DFT results

HSE06 on r²SCAN geometries gives a Zn atom (bonded to 4 O; 2.73 Å from the defect) at interstitial H (charge +1; as a hydroxyl; nearest metals Zn at 2.4 Å, Zn at 2.4 Å, Zn at 2.5 Å, Zn at 2.5 Å and Zn at 2.7 Å) in amorphous Ga-Zn oxide (Ga:Zn = 1:5) (remark: such values missed their lab check; a learned potential made the glass) an electric quadrupole interaction constant C_Q(⁶⁷Zn) of 25.2 MHz.
r²SCAN with semicore states gives a Zn atom (bonded to 5 O at 1.90 to 2.40 Å) in amorphous Ga-Zn oxide (Ga:Zn = 1:1) (defect-free, quenched sample 5) (remark: such values missed their lab check; a learned potential made the glass) an electric quadrupole interaction constant C_Q(⁶⁷Zn) of 27.9 MHz.
r²SCAN with semicore states predicts that a Zn atom (bonded to 4 O at 1.87 to 2.09 Å) in amorphous In-Zn-O with In:Zn = 1:2 (non-defective cell, melt-quench realization 4) (remark: such values missed their lab check; a learned potential made the glass) has an electric quadrupole interaction constant C_Q(⁶⁷Zn) of -21.9 MHz.
HSE06 on r²SCAN geometries gives a Zn atom (neighbours O at 1.93, 1.93, 2.05 and 2.25 Å; nearest metal Ga at 3.03 Å; 3.75 Å from the defect) at interstitial H (charge +1; as a hydroxyl; nearest metals Ga at 2.5 Å, Ga at 2.6 Å, Ga at 2.7 Å, Zn at 2.9 Å and Ga at 2.9 Å) in amorphous Ga-Zn oxide (Ga:Zn = 2:1) (remark: such values missed their lab check; a learned potential made the glass; includes a lasting rearrangement of the glass; the sign means little, as η is near 1) an electric quadrupole interaction constant C_Q(⁶⁷Zn) of -30.2 MHz and a quadrupolar asymmetry parameter ηQ of 0.94.
HSE06 on r²SCAN geometries gives a Zn atom (bonded to 4 O; 2.55 Å from the defect) at interstitial H (charge +1; as a hydroxyl; nearest metals Zn at 2.4 Å, Zn at 2.5 Å, Zn at 2.5 Å, Zn at 2.6 Å and In at 2.7 Å) in amorphous In-Zn oxide (In:Zn = 1:5) (remark: such values missed their lab check; a learned potential made the glass) an electric quadrupole interaction constant C_Q(⁶⁷Zn) of -16.0 MHz.
HSE06 on r²SCAN geometries predicts that a Zn atom (bonded to 5 O; to 4 O without the defect; 3.88 Å from the defect) at an O vacancy (charge 0; the missing O was bonded to 1 In, 1 Ga and 1 Zn; nearest metals Zn at 1.5 Å, In at 1.6 Å, Ga at 2.6 Å, Ga at 3.3 Å and In at 3.7 Å) in melt-quenched amorphous InGaZnO4 (quench rate 3 K/ps) (remark: such values missed their lab check; a learned potential made the glass) has an electric quadrupole interaction constant C_Q(⁶⁷Zn) of 9.6 MHz.
r²SCAN with semicore states predicts that a Zn atom (bonded to 4 O at 1.92 to 2.03 Å) in amorphous Ga-Zn-O with Ga:Zn = 1:2 (non-defective cell, melt-quench realization 3) (remark: such values missed their lab check; a learned potential made the glass) has an electric quadrupole interaction constant C_Q(⁶⁷Zn) of 20.6 MHz.
r2SCAN gives a Zn atom (bonded to 4 O and 1 H; to 4 O without the defect; 1.88 Å from the defect) at interstitial H (charge -1; as H on metal; nearest metals Zn at 1.6 Å, Zn at 1.9 Å, Zn at 2.7 Å, Ga at 2.9 Å and Zn at 3.3 Å) in amorphous oxide with a metal composition of In:Ga:Zn = 1:3:6 (remark: such values missed their lab check; a learned potential made the glass; usually not the lowest form at this charge; includes a lasting rearrangement of the glass) an electric quadrupole interaction constant C_Q(⁶⁷Zn) of -18.8 MHz and a quadrupolar asymmetry parameter ηQ of 0.50.
LAK on r²SCAN geometries gives a Zn atom (bonded to 4 O at 1.83 to 2.34 Å) in amorphous oxide with a metal composition of In:Ga:Zn = 1:1:2 (non-defective cell, melt-quench realization 7) (remark: such values missed their lab check; a learned potential made the glass) an electric quadrupole interaction constant C_Q(⁶⁷Zn) of 42.4 MHz.
LAK on r²SCAN geometries gives a Zn atom (bonded to 5 O; 2.53 Å from the defect) at interstitial H (charge -1; as a hydroxyl; nearest metals Zn at 2.4 Å, Zn at 2.5 Å, In at 2.7 Å, In at 2.8 Å and In at 3.0 Å) in amorphous In-Zn-O with In:Zn = 2:1 (remark: such values missed their lab check; a learned potential made the glass; metals trap two of the electrons, and in HSE06 such forms are almost never as stable as charge +1; includes a lasting rearrangement of the glass) an electric quadrupole interaction constant C_Q(⁶⁷Zn) of 23.0 MHz.
r²SCAN with semicore states gives a Zn atom (bonded to 4 O at 1.96 to 2.09 Å) in amorphous In-Zn-O with In:Zn = 1:3 (non-defective cell, melt-quench realization 5) (remark: such values missed their lab check; a learned potential made the glass) an electric quadrupole interaction constant C_Q(⁶⁷Zn) of 19.0 MHz.
HSE06 on r²SCAN geometries gives a Zn atom (bonded to 4 O; 3.25 Å from the defect) at interstitial H (charge +1; as a hydroxyl; nearest metals Zn at 2.6 Å, In at 2.6 Å, In at 2.7 Å, In at 2.7 Å and In at 2.8 Å) in amorphous oxide with a metal composition of In:Ga:Zn = 5:1:3 (remark: such values missed their lab check; a learned potential made the glass) an electric quadrupole interaction constant C_Q(⁶⁷Zn) of -18.6 MHz.